Computed values

| crystal | symmetry | system | method | theoretical Kane energy parameter of the lowest vertical band-to-band transition [eV] |
|---|---|---|---|---|
| NaAsTe₂ | C2/c, #15 | - | r2SCAN | 0.71 |
| sodium copper arsenide (Na₂CuAs) | Cmcm, #63 | - | r2SCAN+rVV10 | 0.67 |
| SbSCl | Pna2₁, #33 | - | r2SCAN+D4 | 0.00 |
| antifluorite Li2S | Fm-3m | gap: HSE06, wavelength: 589, thickness: 500 | r2SCAN | 9.73 |